compound; system; theory; remark; minimum energy thermochemically required for the reaction at 0 K [eV]
the gas-phase ion-pair formation e⁻ + SeH(OSiMe3) → Se(OSiMe3)⁺ + H⁻ + e⁻; -; ωB97M-V//ωB97X-D3(BJ); not checked against measurements; 10.23
gas-phase dissociative ionization e⁻ + Co(NH2)(cod) → Co(cod) + NH2⁺ + 2 e⁻; cod: 1,5-cyclooctadiene; B2GP-PLYP-D3(BJ)//ωB97X-D3(BJ); "not checked against measurements; spin-contaminated"; 14.26
gas-phase ion-pair formation e⁻ + GaMe2(NMe2) → GaMe2⁻ + NMe2⁺ (rearranged) + e⁻; -; r2SCAN-D4//ωB97X-D3(BJ); not checked against measurements; 8.29
gas-phase ion-pair formation e⁻ + ScEt2(OH) → ScEt2⁺ (rearranged) + OH⁻ + e⁻; -; CCSD(T)//ωB97X-D3(BJ); not checked against measurements; 9.34
gas-phase ion-pair formation e⁻ + CoCp(NMe3) → CoCp⁻ + NMe3⁺ + e⁻; -; ωB97M-V//ωB97X-D3(BJ); "not checked against measurements; a structure keeps a stray imaginary mode"; 8.44
the gas-phase ion-pair formation e⁻ + AlBr3(thf) → AlBr3⁻ + THF⁺ + e⁻; thf: tetrahydrofuran; CCSD(T)//ωB97X-D3(BJ); not checked against measurements; 9.48
gas-phase dissociative ionization e⁻ + TiH(vinyl)3 → TiH(vinyl)2 + C2H3⁺ + 2 e⁻; -; PBE0-D3(BJ)//ωB97X-D3(BJ); not checked against measurements; 11.43
gas-phase dissociative ionization e⁻ + WO(NMe2)2 → WO(NMe2) + NMe2⁺ (rearranged) + 2 e⁻; -; r2SCAN-D4//ωB97X-D3(BJ); not checked against measurements; 9.97
the gas-phase dissociative electron attachment e⁻ + Ti(OMe)4(AsH3) → Ti(OMe)3(AsH3) + OCH3⁻; -; ωB97M-V//ωB97X-D3(BJ); not checked against measurements; 2.48
the gas-phase dissociative electron attachment e⁻ + GeF(hmds) → Ge(hmds)⁻ + F; hmds: bis(trimethylsilyl)amido; B2GP-PLYP-D3(BJ)//ωB97X-D3(BJ); not checked against measurements; 4.75
gas-phase dissociative electron attachment e⁻ + Ga(NH2)(NHtBu)2 → Ga(NHtBu)2⁻ + NH2; -; B2GP-PLYP-D3(BJ)//ωB97X-D3(BJ); not checked against measurements; 2.24
the gas-phase dissociative electron attachment e⁻ + ZrCp(OH)2 → Zr(OH)2 + Cp⁻; -; CCSD(T)//ωB97X-D3(BJ); "not checked against measurements; a ground state's spin is unsure"; 2.91